Calculated properties

According to RPBE//rev-vdW-DF2, the reaction CH2C(C)O* → CH2CO* + C* on Rh(111) has a forward barrier E_a,fwd, referenced to the adsorbed reactant of 0.39 eV.
At the HSE06 level, the point defect Al_{Hf} in ferroelectric orthorhombic hafnium oxide (minimum-energy configuration at every charge state) (remark: it may have changed its form; not checked against measurements) shows an E_form(ε_biax = -2%) − E_form(ε_biax = 0), (001) plane, q = -1, E_F = E_V of -206 meV.
At the r2SCAN level, the point defect Cu_{C} in 4H-silicon carbide (neutral defect at the carbon k site in 4H, 3 unpaired spins) shows a Cu self-force constant along the softest principal axis of 19.3 eV/Å², an on-site force constant of Cu along the intermediate principal axis of 19.3 eV/Å² and a largest eigenvalue of the on-site force-constant matrix of Cu of 19.4 eV/Å².
According to HSE06, the point defect Fe_{i} in low quartz (silica) (charge +1, spin 3/2, about C2 symmetry, nucleus: O with 2 Si at 1.65 Å and 1 Fe at 2.11 Å, 2.11 Å from the atom with the most spin, mean of 2 alike) has a local p-channel spin population (PAW-sphere projection) of 0.013 electrons.
At the rev-vdW-DF2 level, the reaction Ru(cymene)(chd)* → Ru(cymene)* + chd* on Ru(0001) precovered with 0.6 cymene per nm² (1.59 nm² cell, chd: 1,3-cyclohexadiene, cymene: p-cymene) (remark: this method missed its lab check on clean surfaces' barriers; the clean surface's value is doubtful; DFT didn't follow the whole path; the saddle is mainly another motion than the bond's breaking; it binds differently on the clean surface) shows a transition-state energy relative to that on the clean surface, both referenced to the gas phase of 2.96 eV.
According to r2SCAN with a full core hole, an O atom (neighbours Ga at 1.81 Å (which has 4 O), Zn at 1.96 Å (4 O), In at 2.00 Å (4 O); 2.56 Å from the defect) at an O vacancy (charge +2; the missing O was bonded to 2 In and 1 Zn; nearest metals In at 2.0 Å, In at 2.1 Å, Zn at 2.8 Å, Zn at 3.5 Å and Ga at 3.6 Å) in amorphous InGaZnO4 (a-InGaZnO4) (remark: such values missed their lab check; a learned potential made the glass; includes a lasting rearrangement of the glass) has a ΔE_onset (O K-edge XAS, relative to the same atom without the defect) of -0.83 eV and a defect-induced shift of the same atom's O K-edge absorption centroid of -0.04 eV.
According to PBEsol, the band of the Hf-Cl stretch of Cl bonded to Ge and Hf (one mode per cell) at the reacting site after the step HfCl4 → HfCl3* + Cl* on bare buckled-dimer Ge(100)-p(2×2) surface (cell area 1.3 nm²) (remark: the product may have lower forms) has a band position (harmonic approximation) of 303 1/cm.
According to RPBE-D3//r2SCAN+rVV10, HBr adsorbed on AlN(0001) with NH2 on 3/4 of the top Al atoms and NH3 on the remaining 1/4 (coverage 1.00 per nm², reacted: split into Br (unbound) and H (on N), 1 Br-H bond opened) (remark: not checked against measurements; the slab has an unscreened polarization field; other products may be lower) has a reactive adsorption energy relative to the gas-phase molecule (negative = exothermic) of -1.30 eV.